Calculated properties

Al self-interstitial diffusion along the Σ3 (112)[1-10] symmetric tilt GB in CsCl-type RuAl
functional: r²SCAN
remark: not checked against measurements; the defect's lowest form includes an antisite, and might come apart
energy change on moving the defect from bulk RuAl to the boundary (negative if energetically favourable): -0.94 eV